Calculated properties

Al₂In₂N₃P [#156] was studied in SevenNet-l3i5 (machine-learned potential), where its heat of formation equals -0.46 eV per atom.
Within r²SCAN+SOC, IrBa₂O₆ [#186] is found to have a density of states within about 0.4 eV of the Fermi energy of 0.529 states/eV per atom.
A (110) slab of Pd₃FeTi₄ [#123] (film 10.0 angstroms in thickness) was studied in HSE06 hybrid DFT, where its calculated E_gap equals 0.00 eV.
Within r2SCAN meta-GGA, Ca₄N₂ClI [#166] is found to have an average volume per atom of 20.8 Å³ per atom.
Within DFT (PBEsol), a (001) slab of ZrSi₂O₆ [#15] (film 10.2 angstroms in thickness) is found to have a surface energy σ of 1.46 J m-2.
FeMgCs₂H₆ [#164] was studied in HSE06 hybrid DFT, where its heat of formation equals -0.26 eV per atom.
The point defect Ag_{Ir} in CuIr₄ [#87] (dopant: Ag, 25%) was studied in WC, where its density of states within about 0.4 eV of the Fermi energy equals 0.991 states/eV per atom.
Ge substituting for Sn in Sn6SiO8 [F-43m] (4.17% Ge) was studied in AK13 (remark: doubtful: the cells may differ in a second way, such as a distortion that only some of them made, so their differences needn't come from the stated change), where its calculated largest spacing between adjacent energy levels near the Fermi level equals 2.474 eV and its calculated HOMO-LUMO energy gap ΔEHL equals 2.474 eV.